First-principles data

monoclinic Cs₆Cl₅F (C2/m, no. 12) by r²SCAN+rVV10 → mean atomic volume 38.5 Å³/atom
monoclinic K₂YHfS₄ (P2/m, no. 10) by DFT (r2SCAN) → CIE L* 44, CIELAB red-green coordinate a* -3, yellowness (b*) -7, CIE 1976 a,b chroma 8